rev-vdW-DF2//r2SCAN+rVV10 predicts that H2 adsorbed on a full inhibitor layer of bis(dimethylamino)dimethylsilane (bound by SiMe2(NMe2)2 + H* → SiC4H12N* + C2H7N; 1.7 per nm²) on amorphous HfO2 with 6.7 OH per nm² (1.19 nm² cell) (remark: r2SCAN+rVV10 missed its lab check on layers' densities and losses; one patch of a glass that a learned potential made) has a non-dissociative adsorption energy (negative if bound) of -0.07 eV. r2SCAN meta-GGA predicts that a Ga atom (bonded to 5 O; 3.66 Å from the defect) at an O vacancy (charge +2; the missing O was bonded to 1 In, 1 Ga and 1 Zn; nearest metals In at 2.1 Å, Zn at 2.2 Å, Ga at 2.4 Å, Zn at 2.9 Å and Zn at 3.0 Å) in amorphous InGaZnO4 (remark: not checked against measurements; a learned potential made the glass; without the cell's charged background, about 0.2 eV higher per unit of positive charge; with the core hole its sign may differ) has an initial-state Ga 1s binding energy relative to the average for gallium in the defect-free film of -0.18 eV and a Ga 1s binding energy shift in the initial-state approximation, relative to the same atom without the defect of -0.10 eV. r2SCAN meta-GGA predicts that substitutional calcium in Ge-I has a nearest-neighbour Ca–Ge distance, charge state 0 of 2.73 Å, a distance of the Ca atom from the lattice site, charge 0 of 1.30 Å, a nearest-neighbour Ca–Ge distance, charge state -2 of 2.82 Å and a distance of the Ca atom from the lattice site, charge -2 of 1.21 Å. B3LYP-D4/C-PCM gives the aqueous cleavage of the Sn-O bond of Sn(CH3)(OH)2-OSn(OH)2CH3 (a cluster model of a tin-oxo resist) by HF2⁻ with NH4⁺ (3 further explicit waters, etchant at 1 mol/L, its parts already together, a path on which the metal first binds the new group) (remark: this method missed its lab check; the metal has fewer neighbors than in many solids, so may react far more easily than its film; the metal may hold too few waters; ωB97M-V's barriers on metals are below measured ones; forms with a further bridge, which can be much lower, were left out) a Gibbs free energy rise ΔG (25 °C, between the two barrier-defining points of ωB97M-V) of 40.2 kJ mol⁻¹. r2SCAN+rVV10 predicts that wurtzite AlN with Zn on 16.7% of the cation sites and Ti on 16.7% of the cation sites ((0001) film at -1% biaxial strain, one quasi-random Al32Zn8Ti8N48 cell) (remark: not checked against measurements) has a c-axis longitudinal speed of sound under open-circuit conditions of 9.35 km s⁻¹. harmonic transition-state theory on RPBE//rev-vdW-DF2 predicts that AlHCl2(ads) → AlCl2(ads) + H(ads) on Al-terminated θ-phase CuAl2(001) has a lg(k<sub>fwd</sub>/s⁻¹) at 200 °C of 8.8, a lg(k<sub>fwd</sub>/s⁻¹) at 300 °C of 9.6, a lg(k<sub>fwd</sub>/s⁻¹) at 400 °C of 10.2, a log10 of the reverse rate constant in s⁻¹ at 300 °C, per site at unit coverages of 10.2 and a common logarithm of the reaction probability per molecule striking the surface from the gas at 300 °C of 0.0. PBEsol ΔSCF on r2SCAN+rVV10 geometries predicts that a surface Ni atom (bonded to 3 Si, and to O of the adsorbate; level with the adsorbate-free surface's top heavy atom; one of 2 alike) beside reacted O3 (split into O (on Si) and 2 × O (on Ni and Si)) on pristine NiSi(010) in the Pnma setting with b as the smallest lattice parameter (coverage 0.89 per nm²) (remark: its lab check passed, but had no case like this; the thin slab distorts; the surface is metastable, as it has a lower form; other products may be lower) has a ΔBE(Ni 2p3/2) vs. the substrate peak of -1.14 eV. PBE0-D3(BJ)//ωB97X-D3(BJ) predicts that gaseous HfH2 (name: hafnium dihydride) (remark: not checked against measurements) has a VIE of 7.28 eV, an AIE of 7.02 eV, a vertical first electron affinity of 0.53 eV, an EA_ad of 0.59 eV and an anion VDE of 0.70 eV. HSE06 hybrid DFT predicts that interstitial H in amorphous In-Zn oxide (In:Zn = 1:2) (156-atom sample no. 6, Fermi level at the conduction band minimum, against ½H2) (remark: a learned potential made the glass; the activation energy is too high, to judge by measurements) has a ΔE<sub>f</sub>(min) + ΔE<sub>m</sub>(long-range) for charge state +1 of 0.18 eV. rev-vdW-DF2 predicts that the H-transfer step from adsorbed CH<sub>3</sub>C(CH)CH<sub>2</sub> to the Mo(110) surface, CH<sub>3</sub>C(CH)CH<sub>2</sub>* → CH<sub>3</sub>C(CH)CH* + H* has a r(C···H) of the scissile bond in the transition structure of 1.54 Å, an imaginary frequency of the transition state (magnitude, rigid slab) of 1070 cm⁻¹, a net charge on the adsorbate at the saddle point (Bader partitioning) of -1.25 e and a change in forward activation energy on including zero-point energy of -0.14 eV. r2SCAN+rVV10 gives a surface O atom (bonded to H and Si, and to Al of the adsorbate; 0.1 Å below the adsorbate-free surface's top heavy atom) beside the adsorbed product of the step O-AlMe(OiPr)* + H → O-Al(OiPr)(CH2)* + H2 (earlier: AlMe2(OiPr) monomer binds at O-H and loses Me as CH4) on (101) surface of α-cristobalite SiO<sub>2</sub> with a single-silanol density of 4.9 nm⁻² (coverage 0.61 per nm²) (remark: the product may have lower forms) a bond distance R(O–H) of 0.97 Å, a bond distance R(O–Si) of 1.69 Å and a d(O–Al_ads) of 1.98 Å. optB88-vdW//rev-vdW-DF2 predicts that the surface reaction TaI<sub>5</sub>_ads + Al_ads → TaI<sub>4</sub>_ads + AlI_ads on Al-terminated Al<sub>3</sub>Ta(110) (remark: this method puts whole depositions too far uphill; the surface itself rearranges) has a ΔE of reaction with adsorbates at infinite separation of -1.01 eV. transition-state theory on HSE06-D3(BJ)//r2SCAN+rVV10 predicts that the reaction NH2* + FC6H4NH2 → C6H5FN* + NH3 on a-Si<sub>3</sub>N<sub>4</sub> with 4.3 NH<sub>2</sub>/nm² and 4.3 NH/nm² (1.16 nm² cell, gas at 10 Pa) (remark: r2SCAN+rVV10 missed its lab check on sticking probabilities; its edge-sharing tetrahedra may be unusually reactive; one patch of a glass that a learned potential made; the adsorbed and transition states count from slightly different forms of the surface; the slab has a lower form; with estimated vibrations) has a log10(r<sub>net</sub> / s⁻¹) per site at 150 °C, competing reactions neglected of -11.7, a log10(r<sub>net</sub> / s⁻¹) per site at 250 °C, competing reactions neglected of -9.8, a log10(r<sub>net</sub> / s⁻¹) per site at 350 °C, competing reactions neglected of -8.4 and a log10(r<sub>net</sub> / s⁻¹) per site at 450 °C, competing reactions neglected of -7.5. B2GP-PLYP-D3(BJ)//ωB97X-D3(BJ) gives gas-phase AuCl(CO) fragmentation yielding AuCl and CO (remark: not checked against measurements) a 0 K bond dissociation energy of 2.43 eV. r2SCAN on r2SCAN+rVV10 geometries gives a C atom (bonded to 2 H and 2 C, and to Ru of the surface) of intact adsorbed 3-hexyne on clean (0001) surface of ruthenium (coverage 0.99 per nm²) a ground-state partial charge on C from Bader analysis of 0.05 e, a q<sub>Bader</sub>(C) with the core hole (hole charge included) of -1.07 e and an adsorbate's uptake of Bader electrons in response to core ionisation (overstates the charge transfer) of 0.63. RPBE on r2SCAN+rVV10 geometries predicts that individual Sb atom on a free-standing 1H-MoSe<sub>2</sub> membrane with a single-atom Mo vacancy (remark: not checked against measurements; the top is a crossing of two electronic states; a trap on the path costs more to leave; assumes that the spin changes freely; leaving the opening costs more) has a permeation barrier across the sheet, referenced to the landing site of 1.21 eV.